DFT results

We ran r2SCAN on Cr substituting for Co in CoHfF6 (space group Fm-3m) (1 in 4) and found that its a-axis length is 8.046 Å and its ΔV_atom/V_atom is 0.694 %.
We ran PBEsol on orthorhombic BFO (remark: not the ground state) and found that its magnetic moment per atom is 0.68 μB/atom. When BiFeO3 (perovskite) is measured, the saturation moment per atom is 0.01 μB (in a saturating field, 5 K, weak ferromagnetism of canted antiferromagnet, epitaxial film, SQUID magnetometry).
We ran r2SCAN on Nb4AlSiC2 (space group P-6m2) and found that its computed E_gap is 0.00 eV.
When a HfZrAg(100) slab (space group I4mm) (thickness t = 6.4 Å) is calculated with TM, the computed E_gap is 0.00 eV.
We ran PBEsol on a neutral vacancy on the indium sublattice (V_{In}) in Mg4Pd3In (space group P4/mmm) (32-atom simulation cell, with respect to the elemental phases) (remark: doubtful) and found that its defect formation energy is 0.54 eV.
We ran r2SCAN on a neutral Al vacancy (site 1 of 2) in AlB2N3 (space group Pm) (48-atom cell) and found that its largest atomic spin magnetic moment is 0.609 μB.
When a sheet of Hf2TaSe6 (space group R-3) (1 monolayer) is calculated with r²SCAN+rVV10, the vacuum work function is 5.00 eV.
We ran HSE06 on HfTiNbN3 (space group P3m1) (remark: doubtful: the result may have an error that comes from the set-up or the analysis) and found that its density of states within about 0.4 eV of the Fermi energy is 0.331 states/eV per atom.